DFT results

C₄H₁₂I₄N₂ in P1̄ by DFT (LDA) -> directional harmonic mean hole mass ⟨1/mh*⟩⁻¹ 1.352 mₑ
Ru4CoIr7 in C2, -1.2% uniaxial strain along [010] by hybrid DFT (HSE06) -> DOS within ~0.4 eV of EF 0.685 states/eV per atom, ΔE vs. the undeformed cell 4.067 meV atom⁻¹, uniaxial stress (tension positive) -8.340 GPa
B2 tin monotelluride by DFT (r2SCAN) -> unit-cell parameter a 3.882 angstrom, density 6.991 g/cm3, nearest-neighbor distance averaged over all atoms 3.362 angstrom; vs experiment: SnTe (rock salt, Fm-3m): density 6410 kg/m³, or 6.41 g/cm³ (300 K)
Y₆ScInN₈ in P2/m, +1.6% uniaxial strain along [100] by DFT (r2SCAN) -> unit-cell parameter a 6.023 angstrom, lattice parameter b 3.402 angstrom, length of lattice vector c 11.20 angstrom, density 5.910 g/cm3, nearest-neighbor distance averaged over all atoms 2.392 angstrom, smallest first-neighbour distance of scandium 2.328 angstrom
Zr2V2Si3 in C2/m by PET-OMAD-S (machine-learned potential) (remark: without LO-TO splitting) -> highest Γ-point phonon frequency 417 cm^-1
ReNiSn in P-43m by DFT (PBEsol) -> formation energy 0.45 eV atom⁻¹
Sr₂RhMnN in P4/mmm by PBEsol+SOC -> DOS within ~0.2 eV of EF 0.732 states/eV per atom, maximum spin magnetic moment on a single atom 3.965 μ_B, maximum on-site orbital magnetic moment (absolute value) 0.015 μ_B
In₄GeBi₂Te in I4̄2m by DFT (PBEsol) -> formation energy -0.01 eV atom⁻¹
Zr₂TiPtSe₈ in P2/m, at 2 GPa by r²SCAN+D3(BJ) -> calculated VBM–CBM gap 0.00 eV
Be3Cd3SeTe5 in P3m1, on the lattice of Be3Zn3SeTe5 by SCAN+rVV10 -> effective mass of electrons 0.22 mₑ
Au₃CuIn₂ in P3m1 by DFT (PBEsol) -> density 13.51 g/cm3, nearest-neighbor distance averaged over all atoms 2.737 angstrom, unit-cell parameter a 3.158 angstrom, length of lattice vector c 12.58 angstrom, avg. NN distance at the Cu site (6 neighbors) 2.646 angstrom
AsSeF in P6₃mc by hybrid DFT (HSE06) -> atomic volume 21.0 Å³ per atom
L12 VPd₃, +1.5% uniaxial strain along [001] by DFT (r2SCAN) (remark: doubtful: the cells may be in different spin or electronic states, so their differences needn't come from the stated change) -> DOS within ~0.2 eV of EF 1.102 states/eV per atom, ⟨vF⟩ 2.346 10⁵ m/s, spin polarisation in the vicinity of the Fermi level 77.69 %, maximum spin magnetic moment on a single atom 1.663 μ_B, ΔE vs. the undeformed cell -0.169 meV atom⁻¹, uniaxial stress (tension positive) 1.591 GPa
RbLaSe₂ in R3̄m, on the lattice of RbLaS2 by DFT (r2SCAN) -> directional harmonic mean hole mass ⟨1/mh*⟩⁻¹ 0.616 mₑ, isotropic shear modulus μ (Hill approximation) 25.30 GPa, Young's modulus (Voigt–Reuss–Hill average) 65.85 GPa, elastic tensor component C11 92.59 GPa, elastic tensor component C12 34.07 GPa
CdCu₇S₅Se₃ in P3m1 by SevenNet-0 (machine-learned potential) -> lowest optical phonon frequency at Γ (imaginary shown as negative) 18.79 cm^-1
RuPt₄NiAl₄ in Amm2 by BEEF-vdW -> atomic volume 15.2 Å³ per atom